DFT results

crystal & space group & method & adsorption energy of atomic carbon calculated with the PBE functional [eV] & adsorption energy of atomic oxygen calculated with the PBE functional [eV] & E$_{ads}$(C) − E$_{ads}$(O) (PBE) [eV] \\
\hline
Fe1 Si2(101) surface & P4/mmm & GGA-PBE & 2.87 & -0.74 & 3.61 \\